Computed values

Compound & System & Method & Remark & Adsorption energy relative to that on the clean surface (positive = destabilized) [eV] \\
\hline
CH3OH adsorbed on Ru(0001) precovered with 1.3 dmbd per nm² & 1.59 nm² cell, dmbd: 2,3-dimethylbutadiene & RPBE//rev-vdW-DF2 & the same calculation in rev-vdW-DF2 missed its lab check on clean surfaces; the clean surface's cell may differ in width & 0.15 \\